DFT results

When Zn4Ta2O9 (P-3c1) is calculated with DFT-LDA, the unit-cell parameter a is 5.120 Å, the lattice parameter c is 14.01 Å, the theoretical density is 8.012 g/cm3, the average nearest-neighbor distance ⟨dNN⟩ is 1.938 Å, the smallest first-neighbour distance of tantalum is 1.890 Å and the maximum distance from Ta to its first-shell neighbors is 2.121 Å.
We ran PBE+U on Na6Li2Ni5O10 (Cm) and found that its unit-cell parameter a is 8.018 Å, its unit cell dimension b is 13.79 Å, its lattice parameter c is 5.580 Å and its conventional-cell β is 111.2 degrees.